DFT results

O$_{3}$* → O$_{2}$* + O* on Rh(111) precovered with 4.0 Cl/nm² (1.01 nm² cell) was studied in r2SCAN+rVV10//rev-vdW-DF2 (remark: the same calculation in rev-vdW-DF2 missed its lab check on clean surfaces' barriers; a stray imaginary mode, so a lower structure may lie near; any barrier to entering the layer is left out; no saddle was found on the path; the slab's lower magnetic state isn't used), where its energy of the proposed path's top relative to the gas-phase reactant equals -2.75 eV.

GaN, layered hexagonal, buckling suppressed by constraint, cation-site dopants Be (16.7%) and Hf (16.7%) (stress-free, one quasi-random Ga32Be8Hf8N48 cell) was studied in DFT (r2SCAN) (remark: not checked against measurements), where its lattice constant a equals 3.297 Å and its lattice constant c equals 4.782 Å.

Within hybrid DFT (HSE06), near-interfacial V_O in an amorphous HfO$_{2}$/InGaZnO$_{4}$ bilayer, both layers amorphous (1.1 Å into the amorphous HfO2 from interface 1) (remark: one site in one model; one charge is only metastable; the defect moves or rebonds away from this site; a lower state of another sort isn't counted; a lower structure may be missing; this method missed its lab check) is found to have a transition level above valence band of amorphous InGaZnO4 (+2/+1) of 6.13 eV and a transition level above valence band of amorphous InGaZnO4 (+2/0) of 5.08 eV.

Within r2SCAN+rVV10, the reaction Ga-O + CH3OH → Ga-OCH3 + H-O of one molecule with one Ga-O bond in InGaZnO$_{4}$ in the amorphous state (at one 1.91 Å bond picked for a low transition state, with the attacked Ga bonded to 5 O, and the leaving O to 2 Ga and 1 In at angles of 104° and 105° to the bond, in the product) (remark: a learned potential made the glass; other bonds change too) is found to have a Bader charge of the attacked Ga of 1.95 e, a Bader charge of the leaving O of -1.32 e, a Bader charge of the molecule's O of -1.22 e and a Bader charge of the transferred H of 0.66 e.

Within DFT (r2SCAN), a W–Sr defect pair (W$_{Hf}$–Sr$_{Hf}$) in ordered Hf$_{0.5}$Zr$_{0.5}$O$_{2}$ (Pc) (polar orthorhombic phase, Hf and Zr in alternate (001) planes, charge 0) is found to have a Bader charge of O (one atom 1.0 Å from the defect's centre) of -1.09 e, a Bader charge of O (one atom 2.3 Å from the defect's centre) of -1.29 e, a Bader charge of O (mean over 2 atoms 2.5 Å from the defect's centre, the lower in value of 2 sorts there) of -1.27 e, a Bader charge of O (one atom 2.5 Å from the defect's centre, the higher in value of 2 sorts there) of -1.23 e, a Bader charge of O (one atom 2.6 Å from the defect's centre) of -1.30 e and a Bader charge of O (mean over 2 atoms 3.2 Å from the defect's centre, the lower in value of 2 sorts there) of -1.33 e.

Within HSE06 on r2SCAN+rVV10 geometries, a CaTiO$_{3}$-based perovskite alloy with 1 Na on the Ca sublattice and 1 F on the O sublattice per 8 formula units (lowest arrangement found, stress-free, space group Pm) (remark: not checked against measurements) is found to have a calculated band gap of 4.00 eV.

Cd at the Mo position in Mo$_{3}$Al (Pm$\bar{3}$n) was studied in DFT (r2SCAN), where its Bader charge of Cd equals -0.43 e, its magnetic moment of Cd equals 0 μB, its relaxation volume equals 5.7 Å³, its shortest Cd-Mo distance equals 2.62 Å and its shortest Cd-Al distance equals 2.77 Å.

Within LAK on r2SCAN geometries, an O atom (bonded to 4 Zn; 3.70 Å from the defect) at an O vacancy holding two H (charge +2; as one H on metal and a hydroxyl; the missing O was bonded to 2 Ga and 1 Zn; nearest metals Ga at 1.7 Å, Zn at 2.0 Å, Ga at 2.9 Å, Zn at 3.0 Å and Ga at 3.3 Å) in amorphous ternary oxide containing gallium and zinc in a mole ratio of 1 to 5 (remark: such values missed their lab check; a learned potential made the glass; the sign means little, as η is near 1) is found to have a quadrupole coupling C_Q of ¹⁷O of -3.44 MHz.

A F–Ti defect pair (F$_{i}$–Ti$_{Hf}$) in baddeleyite-type HfO$_{2}$ (charge -2, spin 1/2, about C1 symmetry, nucleus: Hf with 7 O at 2.02 to 2.27 Å, 3.34 Å from the atom with the most spin) was studied in PBEsol on HSE06 geometries (remark: hardly checked against measurements for such a metal; the isotropic part lacks core polarization), where its isotropic ¹⁷⁷Hf hyperfine coupling a equals 3.29 MHz and its axial ¹⁷⁷Hf hyperfine coupling b (A∥ = a + 2b) equals -0.18 MHz.

the gas-phase oxidative addition of CH$_{3}$OH to MoI$_{4}$ to form MoH(CH$_{3}$O)I$_{4}$ was studied in transition-state theory with Eckart tunneling on PW6B95-D3(BJ)//ωB97X-D3(BJ) (remark: the same calculation in ωB97M-V missed its lab check on rates; spin-contaminated; needs a change of spin, so may be far slower; may be far slower at low pressure; a path in another spin may be far faster), where its log10 of the rate constant in cm³ molecule⁻¹ s⁻¹ (100 °C, singlet path, high-pressure limit) equals -38.9, its log10 of the rate constant in cm³ molecule⁻¹ s⁻¹ (200 °C, singlet path, high-pressure limit) equals -33.5, its log10 of the rate constant in cm³ molecule⁻¹ s⁻¹ (300 °C, singlet path, high-pressure limit) equals -30.0 and its log10 of the rate constant in cm³ molecule⁻¹ s⁻¹ (400 °C, singlet path, high-pressure limit) equals -27.5.

the aqueous cleavage of the Ga-N bond of Ga(NH2)2(NH3)-NHGa(NH2)2(NH3) (a cluster model of GaN) by HF with H3O⁺ (3 further explicit waters, etchant at 1 mol/L, its parts already together, a path on which the metal first binds the new group) was studied in ωB97M-V/SMD//B3LYP-D4 (remark: this method missed its lab check; includes the metal's uptake of water; the metal may hold too few waters; forms with a further bridge, which can be much lower, were left out), where its electronic energy of the reactant complex relative to the separated reactants equals -424.7 kJ/mol, its electronic energy of the first transition state relative to the separated reactants (Ga-F forms) equals -397.5 kJ/mol, its electronic energy of the intermediate relative to the separated reactants (with the bond whole and a new group other than water on the metal) equals -442.1 kJ/mol, its electronic energy of the second transition state relative to the separated reactants (Ga-N breaks) equals -368.0 kJ/mol and its electronic energy of the product complex relative to the separated reactants equals -450.7 kJ/mol.

Within r2SCAN-D4//ωB97X-D3(BJ), gaseous La(OH)(OiPr)2 (name: hydroxodiisopropoxolanthanum) (remark: not checked against measurements) is found to have a vertical ionization energy of 8.16 eV, an adiabatic ionization energy of 7.88 eV, a vertical electron affinity of 0.40 eV, an adiabatic electron affinity of 0.48 eV and an anion vertical detachment energy of 0.59 eV.

An O atom (bonded to 1 In, 1 Ga and 1 Zn at 1.84 to 2.06 Å) in amorphous 2:3:1 indium-gallium-zinc oxide (defect-free, quenched sample 4) was studied in LAK on r2SCAN geometries (remark: such values missed their lab check; a learned potential made the glass), where its quadrupole coupling C_Q of ¹⁷O equals 5.14 MHz.

Fe on In's site in bixbyite In2O3 (Ia-3) (S6-symmetric In site, charge +1, 4 unpaired electrons, no free-carrier scattering, 1e20 defects/cm³) was studied in HSE06 (partly with r2SCAN force constants) + T-matrix and Boltzmann transport (remark: the same calculation in r2SCAN missed its lab check on dopants that give free carriers; leaves out scattering by the defect's spin or reorientation; the change in the bonds probably reaches beyond the atoms calculated), where its mean phonon-defect scattering rate from the mass change alone (0.5 THz) equals 0.0038 ns⁻¹, its mean phonon-defect scattering rate from the mass change alone (1 THz) equals 0.059 ns⁻¹, its mean phonon-defect scattering rate from the mass change alone (1.5 THz) equals 0.29 ns⁻¹, its mean phonon-defect scattering rate from the mass change alone (2 THz) equals 0.98 ns⁻¹, its mean phonon-defect scattering rate from the mass change alone (3 THz) equals 9.6 ns⁻¹ and its mean phonon-defect scattering rate from the mass change alone (4 THz) equals 22 ns⁻¹.

Within hybrid DFT (HSE06), Os at the Ti position in antiferrodistortive SrTiO$_{3}$ (charge -1, spin 1/2, about C4h symmetry, nucleus: O with 2 Ti at 1.94 to 1.98 Å and 2 Sr at 2.67 to 2.70 Å, 4.26 Å from the atom with the most spin, mean of 4 alike) (remark: some of the distortion may be the host's own) is found to have an isotropic ¹⁷O hyperfine coupling a of -0.54 MHz, an axial ¹⁷O hyperfine coupling b (A∥ = a + 2b) of -0.57 MHz, a quadrupole coupling eQVzz/h of ¹⁷O of -1.13 MHz, a field-gradient asymmetry η of 0.03, a net spin on the atom (in its Voronoi cell) of 0.003 electrons and a net p spin on the atom (in its PAW sphere) of 0.002 electrons.

interstitial W in organosilicate glass (SiCOH) with a CH3/Si ratio of 2/3 (Fermi level at mid-gap) was studied in DFT (r2SCAN) (remark: not checked against measurements; the glass is a bond-switching model; a higher charge may be more stable; no lower charge was tried), where its most stable charge state equals 0.00 e.